Computed values

Ba5Sr4Mg (space group P4/mmm), (101) surface, 12.9 Å film by DFT (r2SCAN) => density of states within about 0.2 eV of the Fermi level 1.504 states/eV per atom
ScGa3Al2N6 (space group P-4m2, tetragonal), neutral N monovacancy (site 2 of 3), 48-atom simulation cell, with respect to the elemental phases by hybrid DFT (HSE06) (remark: doubtful: it includes the strain energy of another functional's geometry) => formation energy 4.97 eV
W9NiSi6 (space group C2, monoclinic) by optPBE-vdW => density of states within about 0.4 eV of the Fermi level 0.492 states/eV per atom
ScRh6P4 (space group P-6), Ag substituting for Rh (11-fold site), 1 in 18 by DFT (PBEsol) => density of states within about 0.4 eV of the Fermi level 0.451 states/eV per atom
In5Ge (space group Cmmm, orthorhombic) by hybrid DFT (HSE06) => density of states within about 0.2 eV of the Fermi level 0.378 states/eV per atom
Al2BP2As (space group I-4m2, tetragonal) by r2SCAN+D4+SOC => mean electron effective mass 0.34 electron masses
CoPtNi2Al4 (space group P4mm) by AM05 => density of states within about 0.4 eV of the Fermi level 0.461 states/eV per atom, spin polarisation near the Fermi level 3.97 %, largest spin moment on one atom 0.351 μB
HfTi3C2N2 (space group R3m, rhombohedral) by r2SCAN+SOC (remark: doubtful: it includes the strain energy of another functional's geometry) => formation energy -1.49 eV per atom
Li3SrNb4O12 (space group Im-3, cubic) by r2SCAN+rVV10 => density of states within about 0.4 eV of the Fermi level 0.147 states/eV per atom
KBa2BiO5 (space group Immm, orthorhombic) by DFT (r2SCAN) => mean electron effective mass 0.76 electron masses
Sc2IrNi3 (space group R-3m) by SOGGA => formation energy -0.61 eV per atom
Zn4Se3Te (space group I-42m, tetragonal), neutral native Te interstitial, 32-atom simulation cell, with respect to the elemental phases by mBEEF (remark: doubtful: it includes the strain energy of another functional's geometry) => formation energy 3.03 eV
ScTaAl4 (space group F-43m), Hf substituting for Sc, 1 in 4 by hybrid DFT (HSE06) => substitution energy 0.18 eV
Ba6Zn2HgIn3 (space group Immm, orthorhombic) by DFT (r2SCAN) => density of states within about 0.4 eV of the Fermi level 0.738 states/eV per atom, shear modulus (Hill average) 14.74 GPa, Young's modulus (Hill average) 36.77 GPa, highest zone-centre vibration of the computed cell 93.21 cm⁻¹, energy of mixing from Ba2ZnIn and Ba2HgIn in the Fm-3m structure -0.052 meV/atom, Poisson's ratio (Hill average) 0.247
LaNiAgSi2 (space group P4/nmm) by DFT (PBEsol) => lowest optical phonon at the zone centre (negative if imaginary) 95.01 cm⁻¹
Ni2Mo3O8 (space group P63mc, hexagonal), Nb dopant on a Mo site, substitution level 1/6 by PBEsol+U => largest spin moment on one atom 1.804 μB
NbWRuCo5 (space group Pmm2), neutral W-on-Ru antisite, 32-atom cell by r2SCAN+SOC => density of states within about 0.4 eV of the Fermi level 0.781 states/eV per atom
ZrTiSe4 (space group P2/m, monoclinic) by HSE06+D3(BJ) => theoretical band gap 0.42 eV
K3NbSe2Te2(110) slab (space group Fmm2, orthorhombic), 16.2 Å thick layer by HISS => ionization potential 5.83 eV
MgPb2S2Se(11-20) slab (space group P3m1, trigonal), 10.1 Å thick layer by r2SCAN+rVV10 (remark: doubtful: it includes the strain energy of another functional's geometry) => surface energy 0.61 J/m²
Fe2Pt3(100) slab (space group Fdd2, orthorhombic), 6.9 Å thick layer by DFT (LDA) => net magnetic moment 1.45 μB per atom
V4Cr3 (space group Cm), (010) surface, 4.3 Å film by BLYP (remark: doubtful: it includes the strain energy of another functional's geometry) => surface energy 2.67 J/m²
Ba7PbSi4O16 (space group Pm) by hybrid DFT (HSE06) (remark: doubtful: it includes the strain energy of another functional's geometry) => energy of mixing from Ba2SiO4 and Pb2SiO4 in the Pnma structure 4.633 meV/atom
Sc4Hf3Zr3Co4 (space group P-1) by hybrid DFT (HSE06) => theoretical band gap 0.00 eV
LaRu2Sb2(101) slab (space group I4/mmm, tetragonal), 8.2 Å thick layer by N12 => density of states within about 0.2 eV of the Fermi level 1.007 states/eV per atom
TiCoNi2Si2 (space group P21/m), neutral Ti-on-Si antisite (7-fold site), 24-atom cell, from the pure elements by r2SCAN-L (remark: doubtful: it includes the strain energy of another functional's geometry) => formation energy 1.17 eV
Au2Cu3 (space group R-3m), (0001) surface, 3.6 Å film by HSE12 (remark: doubtful: the k-mesh, or the interpolation on it, may be too coarse) => work function 5.06 eV
CaYO2Cl (space group C2/m) by DFT (LDA) (remark: doubtful: it includes the strain energy of another functional's geometry) => formation energy -3.39 eV per atom
Sr2CaWN4 (space group Pmn21, orthorhombic), Ta dopant on a W site, substitution level 1/4 by DFT (PBEsol) (remark: doubtful) => net spin moment of the cell 0.417 μB, largest spin moment on one atom 0.118 μB
NiAgIn2(010) slab (space group Imm2, orthorhombic), 6.5 Å thick layer by DFT (r2SCAN) (remark: doubtful: the cell's symmetry or starting geometry may have kept it from a lower structure) => surface energy 0.94 J/m²
HfTi2O, (100) film, about 9 Å thick (on the ordered crystal's own axes), with Ge for the outermost Ti by DFT (PBEsol) => mean distance to the nearest neighbour 2.137 Å, height between the outermost atoms 7.241 Å, distance from a replaced site to the nearest atom of the rest of the film 2.308 Å
LaAg3Sb2(10-10) slab (space group P-3m1, trigonal), 4.0 Å thick layer by PBEsol+D3 => work function 3.72 eV